crystal; space group; functional; remark; electron effective mass [m₀]
Y6ZnGeN8; P-42m; PBEsol; -; 0.27
Rb2CdSnBr6; R3; PBEsol; -; 0.32
ordered GaTe0.125Se0.875; P3m1; r²SCAN+D3(BJ); -; 0.15
NaTl2NbSe4; I-42m; rMGGAC; doubtful; 0.91
Ca2MgVO4; Cmmm; r2SCAN; not the ground state; 0.36
HfAuAl; F-43m; LDA; -; 0.32
In2Al2P3Sb; R3m; LDA; -; 0.09
CaLaZnTaO6; Cm; PBEsol; doubtful; 1.32
Nb2WO8; Cm; r2SCAN; -; 0.89
RbIF6; R-3; PBEsol+D3(BJ); -; 2.58
Pt2BrCl5I2; Cm; HSE06+D3(BJ); doubtful; 0.50
Sr2BaPbS4; P2/m; mBEEF; -; 0.45
MgLuNO; P4/mmm; LAK; -; 0.28
LiCaBO3; P-1; optPBE-vdW; -; 0.59
PbCd2S3; Imm2; mBJ; -; 0.89
Li2HgBr2I2; P1; r2SCAN; -; 0.51
Mg2Hg3Zn3Se8; P3m1; r2SCAN; -; 0.07
KN3; R-3m; PBEsol; -; 1.09
Rb2NbSeBr3Cl2; Fmm2; PBEsol; doubtful; 1.48
Ca2AlTaO6; Fm-3m; mTASK; -; 0.83
GaY2ScN4; Cm; HSE06; -; 0.34
KLaTe2; R3m; WC; -; 0.61
MgGeN2; I-42d; PBEsol; -; 0.23
LiHfPtTl; F-43m; r2SCAN; -; 1.17
TlHSiF6; P1; PBEsol; doubtful; 0.83
LuSc3N4; P-6m2; HSE06; -; 0.38
CuAl4GaO8; R3m; r2SCAN; -; 0.36
Rb2LuInI6; Fm-3m; r2SCAN; -; 0.36
Ba2ScBiO6; R-3; r2SCAN; doubtful; 0.53
CuTaO3; R-3c; LDA+U; -; 0.54
AgAu5TaNbS8; P-4m2; r²SCAN-L; -; 0.29
CdTl2SiSe4; I-42m; GLLB-SC; -; 0.44